HSE06 ΔSCF on r2SCAN+rVV10 geometries gives a surface Zn atom (bonded to 4 O; 1.3 Å below the adsorbate-free surface's top heavy atom; one of 2 alike) beside reacted HBr (split into Br (on Zn) and H (on O)) on hydroxylated wurtzite ZnO(0001), with 5.6 bridging OH per nm² (coverage 0.92 per nm²) (remark: its lab check passed, but had no case like this; the slab has an unscreened polarization field; the slab's own field lowers the top's lines by roughly 0.2 eV against the substrate's; its calibration, in a metal, may not carry over; other products may be lower) a BE(Zn 2p3/2) relative to E_vac of the surface prior to adsorption (single-line experimental calibration) of 1024.62 eV. PBEsol ΔSCF on r2SCAN+rVV10 geometries predicts that a surface Zn atom (bonded to 3 O, and to C of the adsorbate; 1.6 Å below the adsorbate-free surface's top heavy atom) beside intact adsorbed GaMe3 on pristine surface of amorphous InGaZnO4 (at a coverage of 0.86/nm²) (remark: its lab check passed, but had no case like this; one small patch, and a learned potential made the glass; its calibration, in a metal, may not carry over; at best metastable, as a reacted form is lower) has a BE(Zn 2p3/2) relative to E_vac of the surface prior to adsorption (single-line experimental calibration) of 1027.30 eV.